Calculated properties

AgAlSe2 (space group P-4m2), -3% biaxial strain in the (001) plane by hybrid DFT (HSE06) => out-of-plane strain normal to (001) 3.371 %
Sb$_4$S$_2$TeSeCl$_4$ (space group Cm) by DFT (LDA) (remark: doubtful: it includes the strain energy of another functional's geometry) => heat of formation -0.6 eV/atom
FeIr$_4$Ni$_4$ (space group I4/mmm) by PET-OMat-S (machine-learned potential) => heat of formation 0.0 eV/atom
Mg$_5$Mn$_2$Se$_3$Te$_4$ (space group R3m) by DFT (r2SCAN) => calculated E$_{gap}$ 1.1 eV
Sc$_4$PtZnAlGa (space group R3m) by DFT (PBEsol) => cell volume per atom 18 Å^3/atom
Ti$_2$Fe$_2$Ir$_2$SnAl (space group P-4m2), uniaxial strain ∥ [110]: -3% by MACE-MPA-0 (machine-learned potential) => strain energy per atom 6.346 meV atom⁻¹, σ$_{uniaxial}$ (tensile > 0) -4.984 GPa
tetragonal β-Bi$_2$O$_3$ by SCAN => calculated lowest direct band-gap energy E$_{dir}$ 1.821 eV; vs observed: band gap = 2.58 eV (β, tetragonal)
VCrP (space group P-62m) by DFT (r2SCAN) => heat of formation -0.6 eV/atom
BaLi$_4$As$_2$ (space group R-3m) by DFT (r2SCAN) => average electron effective mass 0.44 m_0
AsGaSe2Te (space group R3m), at 8 GPa by r²SCAN+D3(BJ) => a-axis lattice constant 3.704 Å, lattice parameter c 52.83 Å, calculated density 6.829 g/cm3, mean nearest-neighbour (NN) spacing 2.616 Å, mean distance d$_{avg}$ of the 6 nearest atoms from the As site 2.682 Å
MgTi3Ir2NiIn2 (space group Amm2) by r²SCAN+rVV10 => near-Fermi-level density of states (DOS, window half-width ≈ 0.2 eV) 0.446 states/eV per atom
TiVPt14 (space group Imm2) by PBEsol+DMFT => largest lasting magnetic moment of any d shell in the paramagnetic regime 0.766 μB, largest instantaneous d-shell magnetic moment 2.035 μB, mass enhancement m*/m 1.093
YCr$_2$AlO$_6$ (space group R3) by hybrid DFT (HSE06) => incompressibility 209 GPa
LaLuP$_2$ (space group R-3m) by MACE-MPA-0 (machine-learned potential) (remark: without LO-TO splitting) => highest Γ-point phonon frequency 295 cm-1
alpha-O (space group C2/m), at 4.5 GPa by DFT (LDA) (remark: doubtful) => hole effective mass (harmonic mean over directions) 3.306 m_0
Pt$_2$PdMn$_3$ (space group P3m1) by HSE12 (remark: not the ground state) => cell volume per atom 16 Å^3/atom
In$_2$SnTe (space group I-42d) by MS2 (remark: doubtful: it includes the strain energy of another functional's geometry) => heat of formation -0.1 eV/atom
AgMnS2 (space group R3m) by SCAN (remark: doubtful: the result may owe much to the strain of another method's geometry) => spin polarization near E$_F$ -71.58 %, maximum local spin moment 2.022 μB
Li$_5$PS$_4$Cl$_2$ (space group Amm2), uniaxial [010] strain of -4.5%, laterally clamped by DFT (PBEsol) => average electron effective mass 1.18 m_0
Cu$_2$ZnSnS$_4$ (space group I-4), uniaxial strain ∥ [110]: -3.6% by DFT (r2SCAN) => strain energy per atom 7.529 meV atom⁻¹, σ$_{uniaxial}$ (tensile > 0) -3.267 GPa
CrZn3 (space group I4/mmm), spins alternating (001) planes by DFT (r2SCAN) => cell volume per atom 14 Å^3/atom
Zr$_4$GeCdC$_2$ (space group P-6m2) by DFT (PBEsol) => cell volume per atom 17 Å^3/atom
CrRu3 (space group Pm-3m), +1.6% uniaxial strain along [001] by DFT (PBEsol) => cell volume per atom 13 Å^3/atom
Ag$_2$HgSiS$_3$Te (space group Cm), ε$_{biax}$ = -2% in the (010) plane by hybrid DFT (HSE06) => cell volume per atom 24 Å^3/atom